Simulation summary

When antipolar orthorhombic Pbca HfO2 with cation fractions of 3.12% strontium and 6.25% niobium (no applied stress, one SQS realization with cell contents Hf29Nb2SrO64) is calculated with LDA (remark: not checked against measurements), the minimum pseudocubic lattice parameter is 4.957 Å, the intermediate pseudocubic lattice constant is 5.011 Å and the longest pseudocubic lattice parameter is 5.183 Å.
We ran transition-state theory with Eckart tunneling on ωB97M-V//ωB97X-D3(BJ) on the gas-phase protolysis Ga(CH3)I2 + HI → GaI3 + CH4 (remark: this method missed its lab check on rates) and found that its log10 rate constant (cm3 molecule-1 s-1, 100 °C, high-P limit) is -22.2, its log10 rate constant (cm3 molecule-1 s-1, 200 °C, high-P limit) is -20.5, its log10 rate constant (cm3 molecule-1 s-1, 300 °C, high-P limit) is -19.4 and its log10 rate constant (cm3 molecule-1 s-1, 400 °C, high-P limit) is -18.5.
When the recoil ejection of Cl from the surface of Si(111):Cl (1 Cl on each outermost Si) (outermost Cl atom held by 1 Cl-Si bond to the surface, recoil direction 50° from the outward normal with random open azimuth, 1.15 nm² cell, 0 K) is calculated with r2SCAN (remark: Bader's method divides the host's own bonds unreliably), the average net atomic charge (Bader) per Si atom bonded to it before the recoil is applied is 0.76 e.
When a La dopant on a Zr site in zircon-type ZrSiO4 (net spin moment: 2 μB for charge +1, 1 μB for charge 0) is calculated with DD-r2SCAN (remark: the carrier changes its orbital on the way; from an extrapolated curve; such barriers missed their lab check, and real ones can be far lower), the classical barrier for hole capture at charge state 0 (configuration-coordinate diagram) is 0.03 eV and the non-radiative hole-capture barrier by Marcus theory, starting from charge state 0 is 0.05 eV.
When the transfer of one hydrogen atom from SiH3Cl* to the surface, leaving SiH2Cl*, on CoSi(100) (Co/Si-terminated, 3.4 preadsorbed CO/nm²) (slab area 1.17 × 10⁻¹⁴ cm² per cell) is calculated with RPBE//rev-vdW-DF2 (remark: not checked against measurements; it may split as it lands), the reaction energy relative to isolated adsorbed species, without coadsorbate interactions is -0.02 eV.
When CH3OH* dissociation to CH3O* + H* on Cl/Mo(321) with 7.2 Cl atoms/nm² (slab area 1.11 × 10⁻¹⁴ cm² per cell) is calculated with harmonic transition-state theory on optB88-vdW//rev-vdW-DF2 (remark: the same calculation in rev-vdW-DF2 missed its lab check on clean surfaces' barriers; any barrier to entering the layer is left out), the log10 γ (reaction probability per gas-phase collision with the surface, no blocking by the layer, 300 °C) is 0.0.
When an N atom (bonded to 2 C and Si, and to Si of the surface) of intact adsorbed SiH2(NEt2)2 on clean NiSi(010) surface (indexed in Pnma with b as the shortest axis) (adsorbate coverage of 0.44 per nm²) is calculated with r2SCAN ΔSCF on r2SCAN+rVV10 geometries (remark: not checked against measurements; the thin slab distorts; the surface is metastable, as it has a lower form), the core-level N 1s binding-energy shift (relative to N bonded to 2 C and Si in gaseous SiH2(NEt2)2, after adding the adsorbate-free surface's work function) is 0.83 eV, the initial-state part of the N 1s shift (relative to N bonded to 2 C and Si in gaseous SiH2(NEt2)2, after adding the adsorbate-free surface's work function) is 3.27 eV and the final-state (screening) part of the N 1s shift (relative to N bonded to 2 C and Si in gaseous SiH2(NEt2)2, after adding the adsorbate-free surface's work function) is -2.44 eV.
When the F-F pair (F_O–F_O) in θ-aluminum(III) oxide (charge +1, spin 1/2, on the O site with 3 Al at a mean 1.83 Å and the O site with 3 Al at a mean 1.79 Å, about C1 symmetry, nucleus: Al with 2 O at 1.76 to 1.77 Å and 2 F at 1.85 to 1.90 Å, with the most spin) is calculated with HSE06 (remark: this charge is never the stable one; the isotropic part lacks core polarization), the isotropic ²⁷Al HFCC is 766 MHz and the ²⁷Al anisotropic hyperfine constant b (A∥ = a + 2b) is 30.1 MHz.